Calculated properties

bare W(110), (cyclopentadienyl)tris(dimethylamido)hafnium adsorbed on a full inhibitor layer of benzenethiol (bound by PhSH → C6H5* + S* + ½ H2; 2.0 per nm²), 1.48 nm² cell | r²SCAN+rVV10 (remark: not checked against measurements) | molecular ΔE_ads (negative for binding) -1.05 eV
Langmuir–Hinshelwood step TiHCl3* + H* → TiCl3* + H2* on the Al-terminated (110) face of γ-TiAl | optB88-vdW//rev-vdW-DF2 (remark: the same calculation in rev-vdW-DF2 missed its lab check; the saddle is only one stage's, and another may be higher; DFT didn't follow the whole path) | activation energy relative to the separately adsorbed reactants 1.47 eV
a-ZrO2, reaction Zr-O + H2O → Zr-OH + H-O of one molecule with one Zr-O bond, at one 2.01 Å bond picked for a low transition state, with the attacked Zr bonded to 7 O, and the leaving O to 2 Zr at an angle of 150° to the bond | r²SCAN+rVV10 (remark: this method missed its lab check on reaction energies; a learned potential made the glass; other bonds change too; the search is unsure in glasses with a metal; the molecule falls apart with next to no barrier; the attacked bond doesn't fully break) | Gibbs free energy of reaction at 25 °C with each gas at 1 bar -0.14 eV | Gibbs free energy of reaction at 400 °C with each gas at 1 bar 0.51 eV | Gibbs free energy of reaction at 900 °C with each gas at 1 bar 1.33 eV
Co (space group P6_3/mmc), free-standing 0.93 nm diameter [10-10] nanowire, 28 atoms per repeat | r²SCAN on rescaled PBEsol geometries | g(E_F), electronic density of states per atom at the Fermi level 0.924 states/(eV atom)
amorphous multicomponent oxide with In, Ga and Zn cations in a mole ratio of 2:1:1, O atom (bonded to 2 In and 1 Zn; to 3 In and 1 Zn without the defect; 3.81 Å from the defect) at an O vacancy holding one H (charge -1; as H on metal; the missing O was bonded to 4 In; nearest metals In at 1.9 Å, In at 2.4 Å, In at 2.7 Å, In at 2.9 Å and In at 3.5 Å) | r2SCAN (remark: not checked against measurements; a learned potential made the glass; it may ionize in a larger cell; metals trap two of the electrons, and in HSE06 such forms are almost never as stable as charge +1; without the cell's charged background, about 0.2 eV higher per unit of positive charge; with the core hole its sign may differ) | initial-state O 1s binding energy relative to the average for oxygen in the defect-free film -0.51 eV | initial-state chemical shift of the O 1s XPS binding energy from the same atom's defect-free value -0.34 eV
cubic Sc2O3 (space group Ia-3), Al on Sc's site, in its lowest form at each charge | r2SCAN (remark: one charge would lose its carrier to a band; not checked against measurements) | charge-state transition level (0/−) referenced to the VBM 4.69 eV | pressure coefficient of the (0/-1) transition level relative to the valence band maximum 18 meV/GPa | ∂(E_CBM − ε(0/-1))/∂P -9 meV/GPa
V_O with added N near the a-SiO2/a-InGaZnO4 interface (model 2), 0.5 Å into the amorphous InGaZnO4 from interface 1 | HISS (remark: one site in one model; a metastable level in HSE06; the glass itself may hold the carrier; includes a wider rearrangement of the stack; the same calculation in HSE06 missed its lab check) | thermodynamic charge-state transition energy (+1/0) measured from the valence band top of amorphous InGaZnO4 0.97 eV
InGaZnO4:Ta (R3m, 25% substitution on the In site, [Ta] = 3.1×10²¹ cm⁻³), crystal with Ga and Zn in separate layers, periodic array of neutral dopants, at the undoped r2SCAN lattice, no spin-orbit coupling | HSE06 on r²SCAN geometries (remark: not checked against measurements) | folding-corrected band slope dE/dk at the Fermi surface relative to the undoped band's 0.86 | Fermi-surface spectral weight of the unfolded band 80 % | contribution of tantalum orbitals to the band on the Fermi surface (FS) 11 % | wavefunction weight of the undoped band on the replaced atom at k_F 5.7 %